Simulation summary

1L PtSe2 in contact with Ti3C2Cl2; r²SCAN+rVV10; rigid work of separation 0.244 J m-2; vertical separation d_z at the interface 3.42 Å; contact work function 4.52 eV; vacuum level shift on adding the 2D layer 0.153 eV
film of TiB2(10-12) (P6/mmm) on Mg(10-11) (P63/mmc), coincidence cell 3; r²SCAN+rVV10; work of separation (WoS) 2.66 J m-2; minimum interfacial distance 2.30 Å; contact potential difference Φ(TiB2) − Φ(Mg) 1.28 eV
Ti6Ge2C (0001) surface (P-3m1, No. 164); r²SCAN; surface energy σ 2.03 J m-2
film of CaHI(001) (P4/nmm) on ZnCl2(010) (Pna21); r²SCAN+rVV10; work of separation (WoS) 0.142 J m-2; minimum interfacial distance 3.65 Å; interface dipole barrier -0.102 eV
film of MgF2(100) (P42/mnm) on CdO(100) (Fm-3m); r²SCAN+rVV10; work of separation (WoS) 0.362 J m-2; minimum interfacial distance 2.16 Å; interface dipole barrier 1.35 eV
Pmmn Ag3Sn(001) on Pna21 ZnCl2(110); r²SCAN+rVV10 (remark: this method failed a lab check: work of separation); work of separation (WoS) 0.583 J m-2
film of RbAgO(110) (I4/mmm) on Si(110) (Fd-3m); r²SCAN+rVV10; work of separation (WoS) 0.861 J m-2; minimum interfacial distance 1.62 Å; interface dipole barrier -2.80 eV
GaN–Si0.7Ti0.3O2 interface; r²SCAN (remark: a learned potential made the glass); insulator density 2.36 g/cc; ε_inf (insulator) 2.53
R-3m MgCN2(01-12) on Pm-3m Ca3BiN(100); r²SCAN+rVV10 with HSE06 band edges; E_v(MgCN2) - E_v(Ca3BiN) -3.46 eV; E_c(MgCN2) - E_c(Ca3BiN) 0.858 eV
Zn2PN3 (Cmc21, No. 36); derived from HSE06 and from an estimate of the branch point (r²SCAN); E_BP − E_CBM (shifted) -1.804 eV
film of Ta(110) on TaN-terminated Ta2N(−12−11) (ε-Fe2N structure); r²SCAN+rVV10; interfacial cleavage energy 4.50 J m-2; metal–substrate work of adhesion W_a (not exceeding 2σ_metal) 4.50 J m-2; wetting angle θ 55.0 degrees; film–substrate separation 2.26 Å
P6/mmm NdGa2(0001) on P-3m1 Ge2As2Te5(0001); r²SCAN+rVV10; minimum interfacial distance 3.20 Å; interface dipole barrier -0.671 eV
P4mm BaTiO3(100) on Fd-3m Ge(100); r²SCAN+rVV10; minimum interfacial distance 1.97 Å; interface dipole barrier -0.349 eV
Cu3SiTe4 (I-42m, No. 121); r²SCAN; r2SCAN work of adhesion W_ad to α-Al₂O₃(0001) 0.55 J m-2; wetting ratio on sapphire(0001) (r2SCAN) 0.57
Mo(110) on N-ended Ta2N(11−21) (ε-Fe2N structure); r²SCAN+rVV10; interfacial cleavage energy 3.78 J m-2; metal–substrate work of adhesion W_a (not exceeding 2σ_metal) 3.78 J m-2; wetting angle θ 83.0 degrees; film–substrate separation 1.47 Å
F-43m GaP(111)A on R-3 BiI3(0001), fit 2; r²SCAN+rVV10 with HSE06 band edges; E_v(GaP) - E_v(BiI3) 0.348 eV; E_c(GaP) - E_c(BiI3) 0.559 eV
Ca3AsN(100) (Pnma)/SnO2(100) (P42/mnm) heterostructure, coincidence cell 3; r²SCAN+rVV10 with HSE06 band edges; E_v(Ca3AsN) - E_v(SnO2) 3.62 eV; E_c(Ca3AsN) - E_c(SnO2) 2.40 eV
1L GeSe in contact with Ni(111); r²SCAN+rVV10 (remark: the sheet didn't stay whole); rigid work of separation 1.97 J m-2; vertical separation d_z at the interface 2.14 Å; contact work function 4.97 eV; vacuum level shift on adding the 2D layer -0.526 eV
film of GaP(110) (F-43m) on NdAlO3(10-14) (R-3c); r²SCAN+rVV10; work of separation (WoS) 0.776 J m-2; minimum interfacial distance 1.96 Å; interface dipole barrier 0.743 eV
I41/a BaMoO4(001) on C2/m Al2O3(100); r²SCAN+rVV10; work of separation (WoS) 0.933 J m-2; minimum interfacial distance 1.98 Å; interface dipole barrier -0.959 eV
In0.125Al0.0625Ga0.8125As/In0.375Al0.625As0.4375P0.5625 on InP(001); HSE06 + SOC; E_c(In0.375Al0.625As0.4375P0.5625) - E_c(In0.125Al0.0625Ga0.8125As) 0.477 eV; E_v(In0.125Al0.0625Ga0.8125As) - E_v(In0.375Al0.625As0.4375P0.5625) 0.530 eV; calculated band gap of In0.125Al0.0625Ga0.8125As 0.720 eV; calculated band gap of In0.375Al0.625As0.4375P0.5625 1.73 eV
film of NaBiO3(0001) (R-3) on AgI(111)B (F-43m); r²SCAN+rVV10; work of separation (WoS) 0.369 J m-2; minimum interfacial distance 2.40 Å; interface dipole barrier -2.32 eV
SrSnO3(010) (Pnma)/KNbO3(010) (Amm2) heterostructure, coincidence cell 4; r²SCAN+rVV10 with HSE06 band edges; E_v(SrSnO3) - E_v(KNbO3) -0.663 eV; E_c(SrSnO3) - E_c(KNbO3) -0.380 eV
film of Pt(111) (Fm-3m) on ScAl3N4(010) (Cm) [wurtzite (11-20)]; r²SCAN+rVV10 (remark: this method failed a lab check: work of separation); work of separation (WoS) 2.78 J m-2
film of Lu2WO6(001) (P2/c) on Gd2Sn2O7(110) (Fd-3m); r²SCAN+rVV10; work of separation (WoS) 1.70 J m-2; minimum interfacial distance 1.95 Å; interface dipole barrier 0.758 eV
Cmcm YGe3(010) on R32 Ni3S2(10-11); r²SCAN+rVV10; work of separation (WoS) 2.58 J m-2; minimum interfacial distance 2.47 Å; contact potential difference Φ(YGe3) − Φ(Ni3S2) -2.07 eV
BaO(100) (Fm-3m)/CaMnO3(010) (Pnma) heterostructure; r²SCAN+rVV10 with HSE06 band edges; E_v(BaO) - E_v(CaMnO3) 0.701 eV; E_c(BaO) - E_c(CaMnO3) 2.02 eV
bilayer with PbO on top of SnSb2Te4; r²SCAN+rVV10; areal binding energy 12.8 meV/Å^2; interfacial distance 3.66 Å
film of LiZnN(110) (F-43m) on Cu2O(110) (Pn-3m); r²SCAN+rVV10; work of separation (WoS) 1.75 J m-2; minimum interfacial distance 1.82 Å; interface dipole barrier -0.622 eV
F-43m SiGe(110) on F-43m BAs(110); r²SCAN+rVV10; work of separation (WoS) 2.01 J m-2; minimum interfacial distance 2.02 Å; interface dipole barrier -0.603 eV
film of Pd(001) on C-terminated W2C(110) (ζ-Fe2N structure); r²SCAN+rVV10; interfacial cleavage energy 3.50 J m-2; metal–substrate work of adhesion W_a (not exceeding 2σ_metal) 3.50 J m-2; wetting angle θ 48.1 degrees; film–substrate separation 1.73 Å
film of Mo2N(101) (I41/amd) on GaN(11-20) (P63mc); r²SCAN+rVV10; minimum interfacial distance 1.92 Å; interface dipole barrier -0.869 eV